DFT (PBEsol) gives a (100) film of Ge2MoSi2Ta (ca. 8 Å thick, in the ordered crystal's own setting, outermost Ge sites occupied by Ti) an E$_{vac}$ − E$_F$ of 3.5 eV.
PBEsol+D3(BJ) predicts that the CdZnSSe(11-20) surface (space group R3m, no. 160) (slab thickness = 8.1 Å) has an E$_{vac}$ − E$_{VBM}$ of 5.9 eV.
optB88-vdW gives Sc$_3$Al$_2$InN$_6$ (space group C2/m, no. 12) (remark: doubtful: it includes the strain energy of another functional's geometry) an energy of mixing ΔE$_{mix}$ (reference states: ScInN$_2$ and ScAlN$_2$, both in space group C2/m) of 50.27 meV atom⁻¹.
DFT-LDA predicts that the MoSi(001) surface (space group P2$_1$3, no. 198) (slab thickness = 9.7 Å) has an E$_{vac}$ − E$_F$ of 4.6 eV.
DFT (PBEsol) gives the (100) surface of CeRu2Si2 (space group I4/mmm, No. 139) (4.2 Å thick layer) a mean nearest-neighbour (NN) spacing of 2.401 Å, a separation of the film's two opposite outermost atomic planes of 2.838 Å and a closest atom–atom distance of 2.376 Å.
DFT (PBEsol) gives a sheet of WMoTe$_4$ (space group C2/m, no. 12) (1-layer) an E$_{vac}$ − E$_{VBM}$ of 4.7 eV.
PBE+D2 gives N substituting for C (site 3 of 5) in SnSi4C5 (space group R3m) (20% N) (remark: doubtful) a total magnetization of the cell of 0.232 μB and a maximum site-projected spin moment of 0.028 μB.
PBE0@PBE gives the K$_4$ZnAs$_2$(11-20) surface (space group R-3m, no. 166) (slab thickness = 14.2 Å) a computed lowest direct band-gap energy E$_{dir}$ of 1.649 eV.